First-principles data

formula & space group & system & method & remark & result \\
\hline
TiSiC₂ & R3m, no. 160 & - & GLLB-SC & doubtful & hole mass (harmonic mean over directions) 1.426 m_e \\
ZnMn₄Hf & F-43m, no. 216 & - & MACE-MPA-0 (machine-learned potential) & - & Poisson's ratio (Hill average) 0.313; longitudinal speed of sound in a polycrystal 4.930 km/s; transverse speed of sound in a polycrystal 2.572 km/s; elastic Debye temperature 362.3 K \\
Ni₃RuY₄ & P4/mmm, no. 123 & - & r²SCAN-L & - & density of states within about 0.2 eV of the Fermi level 0.559 states/eV per atom \\
MoVTe4 & P-6m2 & -4.5% uniaxial strain along [1-100] & PBEsol+SOC & - & net magnetic moment 0.16 μB per atom \\
Pb4CdS3Se2 & I4mm & - & DFT (PBEsol) & - & elastic constant C44 12.02 GPa; Poisson's ratio (Hill average) 0.302; longitudinal speed of sound in a polycrystal 3.422 km/s; transverse speed of sound in a polycrystal 1.823 km/s; elastic Debye temperature 205.6 K \\
AgTi₂ & I4/mmm, no. 139 & -1.5% uniaxial strain along [001], other dimensions held & r2SCAN meta-GGA & - & density of states within about 0.2 eV of the Fermi level 0.539 states/eV per atom; mean Fermi velocity 3.903 10⁵ m/s; energy relative to the unstrained cell 1.629 meV/atom; uniaxial stress, positive in tension -2.326 GPa \\
cubic perovskite BaNbO3 & Pm-3m & - & HSE06 hybrid DFT & - & density of states within about 0.4 eV of the Fermi level 0.213 states/eV per atom \\
GaNaAs & C2/m, no. 12 & - & HSE06 hybrid DFT & - & lowest optical phonon at the zone centre (negative if imaginary) 83.41 cm⁻¹ \\